* amorphous InGaZnO4 generated with a cooling rate of 3 K/ps, O atom (bonded to 1 In, 1 Ga and 1 Zn; 3.28 Å from the defect) at interstitial H (charge -1; as H on metal; nearest metals In at 1.8 Å, Ga at 1.9 Å, Ga at 2.5 Å, Ga at 2.8 Å and In at 3.8 Å): LAK on r2SCAN geometries (remark: such values missed their lab check; a learned potential made the glass; usually not the lowest form at this charge; includes a lasting rearrangement of the glass) quadrupole coupling C_Q of ¹⁷O 4.38 MHz